At the r2SCAN meta-GGA level, the (100) surface of SrAu2Zn9 (I41/amd) shows a surface energy of 1.05 J/m².

At the r2SCAN meta-GGA level, D0a NbPt3 shows a calculated band gap of 0.00 eV.

At the HSE06 hybrid DFT level, AgMg2GaTe4 (I-4) shows a volume of 32.3 Å³ per atom.

According to r²SCAN+D4, tetradymite-type Hf2PTe2 (R-3m) has a formation energy of -1.18 eV per atom.

At the r2SCAN meta-GGA level, Nb6PtAu (Pm-3) shows a bulk modulus of 205 GPa.

At the r2SCAN meta-GGA level, Nb2Cu2Ga3 (Cmcm) shows a volume of 14.8 Å³ per atom.

According to optB86b-vdW, Ca4S3 (R-3m) has a formation energy of -1.95 eV per atom.

According to r2SCAN meta-GGA, theta-copper dialuminide (101) has a surface energy of 1.22 J/m².

According to the study of a defect (r²SCAN, against HSE06's band edges), H(i) in Y2ScN3 (P-3m1) has a defect's formation energy in mid-gap, under the growth that favours it of 0.34 eV.

According to an optimally tuned hybrid, Li3ScO3 (R-3) has a calculated band gap of 7.77 eV.

At the r2SCAN meta-GGA level, BaZnGa3 (I4mm) (element: Zn) shows a mean binding energy of the Zn of 1.09 eV, a mean voltage for removing all the Zn of 0.54 V, a swelling with the Zn, against the emptied crystal of 5.1 % and an energy above rivals with all the Zn removed of 247 meV per atom.

At the DD-r²SCANH with spin-orbit coupling level, ordered In0.5Al0.5N (P3m1) shows a calculated band gap of 2.53 eV. In experiments on In0.5Al0.5N (alloy, wurtzite, P63mc), the optical gap is 2.56 eV (film, sputtered on sapphire, degenerate n-type 10^20-10^21 cm-3, Burstein-Moss shifted).

At the r2SCAN meta-GGA level, rock-salt ScN (Fm-3m) (no spin) shows a calculated band gap of 0.33 eV. When ScN (Fm-3m) is measured, the band gap is 0.9 eV.

At the r²SCAN, against HSE06's band edges level, Li(i) in Sr4Sn4O11 (P1) shows a defect's donor level, below the conduction-band bottom of 0.65 eV, a defect's acceptor level, above the valence-band top of 1.43 eV and a defect's deepest level, from the nearer band edge of 0.65 eV.

At the r2SCAN meta-GGA level, Cu8Ga7NbO16 (P1) shows a shear modulus of 28 GPa and a Young's modulus of 75 GPa.

According to r2SCAN meta-GGA, Pt (Fm-3m) (no spin) has a density of 21.18 g/cm³, a cohesive energy of 5.68 eV/atom and a states at Fermi level of 1.916 per eV per atom. In the lab, Pt (cubic, Fm-3m) shows a density of 21450 kg/m³, or 21.45 g/cm³ (293 K). In the lab, Pt (fcc, Fm-3m) shows a cohesive energy of 565.3 kJ/mol (heat of sublimation).

According to HSEsol, In3Al8Sb12As (P1) has a net magnetic moment of 0.00 μB per atom.

At the r2SCAN meta-GGA level, the (0001) surface of BaPdZn (P63/mmc) shows a surface energy of 0.75 J/m².

According to RPA, on RPBE's structures, ThNiAl (10-10) (P-62m) has an adsorption energy of H in the RPA of -0.75 eV.

At the HSE06 with spin-orbit coupling where it matters, over all directions level, Bi2Ti4O11 (bismuth tetratitanate) (C2/c) shows a mean electron effective mass of 1.81 electron masses.

At the HSE06 hybrid DFT level, Ti2SnO6 (P42/mnm) shows a calculated least direct gap of 3.27 eV and a calculated band gap with spin-orbit coupling of 3.27 eV.

At the r2SCAN meta-GGA level, Fe2Si3 (P-3m1) shows an energy of the cheapest swap of two unlike atoms of 1.29 eV.

According to DD-RSH-CAM with spin-orbit coupling, SrGeSe2 (Pmc21) has a calculated excess of the least direct gap over the band gap by DD-RSH-CAM of 0.03 eV.

At the QSGW with the vertex level, Sc2In4O9 (P-3c1) shows a band gap by QSGW with the vertex of 5.35 eV and a least direct gap by QSGW with the vertex of 5.51 eV.